We ran HSE06@PBE on γ-Ge3N4 ((111) plane strained biaxially by +2%, remaining dimensions unchanged) and found that its theoretical direct band gap is 3.037 eV.